Computed values

Formula  Symmetry  Functional  Remark  Energy relative to the composition-weighted average of InGa₃As₄ and InAl₃As₄ in their Amm2 forms [meV per atom]
In₂Al₃Ga₃As₈  C2  HSE03  doubtful: it includes the strain energy of another functional's geometry  1.600
In2Al5GaAs8  Imm2  AM05  doubtful: it includes the strain energy of another functional's geometry  1.093